{"formula": "an extra Ti atom in amorphous Si2N2O", "case": "charge +1, Fermi level at mid-gap, mean over cells' lowest sites", "xc": "r²SCAN+rVV10 on r²SCAN geometries", "remark": "not checked against measurements; a learned potential made the glass; the guest binds to a flaw of the glass in some cells; the glass settled further in some cells", "heat of solution relative to bulk Ti [eV]": -0.92, "solution energy referenced to the isolated Ti atom [eV]": -5.80}
{"formula": "trigonal Ta₂N", "sg": "P-31m, trigonal", "case": "Br bound to the N vacancy, lowest-energy N site, Br coordinated by 6 Ta and 3 N, vacancy formation energy included, Br referenced to Br₂ gas and N to the pure element", "xc": "r²SCAN+rVV10 on rescaled r²SCAN geometries", "remark": "not checked against measurements", "solution energy E_sol excluding zero-point energy [eV]": 8.64, "solution energy including r2SCAN zero-point energy [eV]": 8.67}
{"formula": "extra tungsten atom in organosilicate glass (SiCOH) in which every Si bears one methyl group", "case": "net charge +2, Fermi energy at midgap, cell average over ground-state sites", "xc": "r²SCAN+rVV10 on r²SCAN geometries", "remark": "not checked against measurements; the glass is a bond-switching model", "heat of solution relative to bulk W [eV]": 7.51, "solution energy referenced to the isolated W atom [eV]": -0.84}
{"formula": "hexagonal Ti₃SiC₂", "sg": "P6₃/mmc, hexagonal", "case": "point defect Pd_{Si}", "xc": "PBEsol on r²SCAN geometries", "remark": "not checked against measurements", "defect formation energy of dissolved Pd, chemical potentials fixed by bulk Pd and bulk Si [eV]": 0.79}
{"formula": "vitreous Ga₂O₃", "case": "one Ar atom, most favorable site in one cell, center to nearest glass atom 1.49 Å before insertion, shortest contact after insertion 2.67 Å for Ar–O", "xc": "rev-vdW-DF2 on r²SCAN+rVV10 geometries", "remark": "not checked against measurements; a learned potential made the glass; bonds of the glass change", "incorporation energy relative to the isolated gas species (negative if bound) [eV]": 1.59}
{"formula": "vitreous Zr₂Al₂O₇", "case": "one Ar atom, most favorable site in one cell, center to nearest glass atom 2.15 Å before insertion, shortest contact after insertion 2.60 Å for Ar–O", "xc": "rev-vdW-DF2 on r²SCAN+rVV10 geometries", "remark": "not checked against measurements; a learned potential made the glass", "incorporation energy relative to the isolated gas species (negative if bound) [eV]": 1.35}
{"formula": "ZrC", "sg": "Fm-3m", "case": "Li on Zr's site", "xc": "optB86b-vdW on r²SCAN geometries", "remark": "not checked against measurements", "defect formation energy of dissolved Li, chemical potentials fixed by bulk Li and bulk Zr [eV]": 6.13}
{"formula": "an extra Ge atom in amorphous SiOₓ with x = 1.5", "case": "charge +2, Fermi level at mid-gap, mean over cells' lowest sites", "xc": "r²SCAN+rVV10 on r²SCAN geometries", "remark": "not checked against measurements; the glass is a bond-switching model", "heat of solution relative to bulk Ge [eV]": 5.10, "solution energy referenced to the isolated Ge atom [eV]": 1.04}
{"formula": "tetragonal TiAl₃", "sg": "I4/mmm, tetragonal", "case": "vanadium on the Al site, most stable of the symmetry-inequivalent sites", "xc": "PBEsol on r²SCAN geometries", "remark": "not checked against measurements", "defect formation energy of dissolved V, chemical potentials fixed by bulk V and bulk Al [eV]": 0.89}
{"formula": "Nb2N", "sg": "P-31m", "case": "interstitial In", "xc": "r²SCAN", "remark": "not checked against measurements; a lower, disordered structure isn't counted; it pushes an atom of N off its site", "dissolution energy of In, referenced to bulk In [eV]": 8.50}
{"formula": "orthorhombic MoN", "sg": "Pnma, orthorhombic", "case": "point defect In_{Mo}", "xc": "PBEsol on r²SCAN geometries", "remark": "not checked against measurements; the perfect host can distort, which makes this less sure", "defect formation energy of dissolved In, chemical potentials fixed by bulk In and bulk Mo [eV]": 3.44}
{"formula": "tetragonal Ti₂N", "sg": "P4₂/mnm, tetragonal", "case": "point defect Cd_{Ti}", "xc": "optB86b-vdW on r²SCAN geometries", "remark": "not checked against measurements", "defect formation energy of dissolved Cd, chemical potentials fixed by bulk Cd and bulk Ti [eV]": 4.11}
{"formula": "tetragonal IrO₂", "sg": "P4₂/mnm, tetragonal", "case": "point defect Bi_{O}", "xc": "PBEsol on r²SCAN geometries", "remark": "not checked against measurements", "defect formation energy of dissolved Bi, chemical potentials set by bulk Bi and O₂ [eV]": 8.78}
{"formula": "hexagonal MoP", "sg": "P-6m2, hexagonal", "case": "point defect Si_{P}, chemical-potential range limited by precipitation of the pure elements or by vacancies forming spontaneously, without other compounds as competing phases", "xc": "PBEsol on r²SCAN geometries", "remark": "not checked against measurements", "defect formation energy of dissolved Si, Mo-rich chemical potentials, bulk Si reference [eV]": -0.80, "defect formation energy of dissolved Si, P-rich chemical potentials, bulk Si reference [eV]": 0.73}
{"formula": "NbN (niobium(III) nitride)", "sg": "P-6m2", "case": "Ag substituting for N, element-rich limits at μi = μi(pure element) or where a vacancy formation energy reaches zero, other compounds neglected", "xc": "r²SCAN", "remark": "not checked against measurements", "defect formation energy of dissolved Ag, Nb-rich chemical potentials, bulk Ag reference [eV]": 9.12, "defect formation energy of dissolved Ag, N-rich chemical potentials, bulk Ag reference [eV]": 11.78}
{"formula": "tetragonal Mo₂N", "sg": "I4₁/amd, tetragonal", "case": "point defect Cr_{Mo}", "xc": "RPBE on r²SCAN geometries", "remark": "not checked against measurements; the host's order may not be its lowest; the perfect host can distort, which makes this less sure; may not be converged with the cell's size", "defect formation energy of dissolved Cr, chemical potentials fixed by bulk Cr and bulk Mo [eV]": -0.31}
{"formula": "hexagonal TiB₂", "sg": "P6/mmm, hexagonal", "case": "point defect Bi_{B}, chemical-potential range limited by precipitation of the pure elements or by vacancies forming spontaneously, without other compounds as competing phases", "xc": "PBEsol on r²SCAN geometries", "remark": "not checked against measurements; may not be converged with the cell's size", "defect formation energy of dissolved Bi, Ti-rich chemical potentials, bulk Bi reference [eV]": 10.27, "defect formation energy of dissolved Bi, B-rich chemical potentials, bulk Bi reference [eV]": 11.97}
{"formula": "Ni2Si", "sg": "Pnma", "case": "Cd on Si's site", "xc": "PBEsol on r²SCAN geometries", "remark": "not checked against measurements", "defect formation energy of dissolved Cd, chemical potentials fixed by bulk Cd and bulk Si [eV]": 2.34}
{"formula": "cubic NiAl", "sg": "Pm-3m, cubic", "case": "point defect La_{Ni}, chemical-potential range limited by precipitation of the pure elements or by vacancies forming spontaneously, without other compounds as competing phases", "xc": "PBEsol on r²SCAN geometries", "remark": "not checked against measurements; may not be converged with the cell's size", "defect formation energy of dissolved La, Ni-rich chemical potentials, bulk La reference [eV]": 5.72, "defect formation energy of dissolved La, Al-rich chemical potentials, bulk La reference [eV]": 4.60}
{"formula": "hexagonal TaN", "sg": "P-62m, hexagonal", "case": "point defect Zn_{Ta}, most stable of the symmetry-inequivalent sites", "xc": "PBEsol on r²SCAN geometries", "remark": "not checked against measurements; may not be converged with the cell's size", "defect formation energy of dissolved Zn, chemical potentials fixed by bulk Zn and bulk Ta [eV]": 3.04}
{"formula": "Ti atom inserted into amorphous LaAlO₃", "case": "net charge +4, Fermi energy at midgap, cell average over ground-state sites", "xc": "HSE06 on r²SCAN geometries", "remark": "not checked against measurements; a learned potential made the glass", "solution energy referenced to the isolated Ti atom [eV]": -8.29}
{"formula": "hexagonal HfB₂", "sg": "P6/mmm, hexagonal", "case": "O bound to the Hf vacancy, O coordinated by 1 B, vacancy formation energy included, O from H₂O releasing H₂, removed Hf referenced to elemental Hf", "xc": "RPBE on rescaled r²SCAN geometries", "remark": "not checked against measurements", "solution energy E_sol excluding zero-point energy [eV]": 7.19, "solution energy including r2SCAN zero-point energy [eV]": 7.00}
{"formula": "cubic OsAl", "sg": "Pm-3m, cubic", "case": "point defect Sn_{Os}, chemical-potential range limited by precipitation of the pure elements or by vacancies forming spontaneously, without other compounds as competing phases", "xc": "PBEsol on r²SCAN geometries", "remark": "not checked against measurements", "defect formation energy of dissolved Sn, Os-rich chemical potentials, bulk Sn reference [eV]": 1.23, "defect formation energy of dissolved Sn, Al-rich chemical potentials, bulk Sn reference [eV]": 0.53}
{"formula": "hexagonal Ta₂AlC", "sg": "P6₃/mmc, hexagonal", "case": "point defect In_{Ta}", "xc": "r²SCAN", "remark": "not checked against measurements", "defect formation energy of dissolved In, chemical potentials fixed by bulk In and bulk Ta [eV]": 3.50}
{"formula": "an extra Ir atom in amorphous InGaZnO4", "case": "charge -1, Fermi level at mid-gap, mean over cells' lowest sites", "xc": "DD-PBE0 on r²SCAN geometries", "remark": "not checked against measurements; a learned potential made the glass; charge or spin leaves the guest in some cells; an electronic state is unsure", "solution energy referenced to the isolated Ir atom [eV]": -2.13}
{"formula": "cubic Mo₃Al", "sg": "Pm-3n, cubic", "case": "point defect Mg_{Mo}, chemical-potential range limited by precipitation of the pure elements or by vacancies forming spontaneously, without other compounds as competing phases", "xc": "optB86b-vdW on r²SCAN geometries", "remark": "not checked against measurements", "defect formation energy of dissolved Mg, Mo-rich chemical potentials, bulk Mg reference [eV]": 1.81, "defect formation energy of dissolved Mg, Al-rich chemical potentials, bulk Mg reference [eV]": 1.50}
{"formula": "MoC", "sg": "P-6m2", "case": "Pt on C's site, rich limits set by the pure elements or spontaneous vacancies, ignoring other compounds", "xc": "PBEsol on r²SCAN geometries", "remark": "not checked against measurements", "defect formation energy of dissolved Pt, Mo-rich chemical potentials, bulk Pt reference [eV]": 6.64, "defect formation energy of dissolved Pt, C-rich chemical potentials, bulk Pt reference [eV]": 7.09}
{"formula": "extra Cd atom in porous organosilicate glass (SiCOH) with two methyl groups to three Si", "case": "net charge +2, Fermi energy at midgap, cell average over ground-state sites", "xc": "DD-PBE0 on r²SCAN geometries", "remark": "not checked against measurements; the glass is a bond-switching model", "solution energy referenced to the isolated Cd atom [eV]": 1.18}
{"formula": "Ir atom inserted into amorphous Nb₂O₅", "case": "net charge +2, Fermi energy at midgap, cell average over ground-state sites", "xc": "r²SCAN", "remark": "not checked against measurements; a learned potential made the glass; charge or spin leaves the guest in some cells; the glass settled further in some cells", "heat of solution relative to bulk Ir [eV]": 1.67, "solution energy referenced to the isolated Ir atom [eV]": -5.43}
{"formula": "Ti2AlN", "sg": "P63/mmc", "case": "Ca on Al's site", "xc": "r²SCAN", "remark": "not checked against measurements", "defect formation energy of dissolved Ca, chemical potentials fixed by bulk Ca and bulk Al [eV]": 3.02}
{"formula": "La atom inserted into amorphous Cu₅₀Ta₅₀", "case": "initial guess: largest voids, structure relaxed, mean across sites", "xc": "r²SCAN", "remark": "not checked against measurements; a learned potential made the glass", "heat of solution relative to bulk La [eV]": 1.81}
{"formula": "amorphous SnO2", "case": "one H2O molecule, at one cell's lowest site, centred 1.72 Å from the nearest atom of the undisturbed glass, closest contact H to O 1.38 Å", "xc": "rev-vdW-DF2 on r²SCAN+rVV10 geometries", "remark": "not checked against measurements; a learned potential made the glass; bonds of the glass change; for the intact gas, which may also react with the glass", "incorporation energy relative to the isolated gas species (negative if bound) [eV]": -0.24}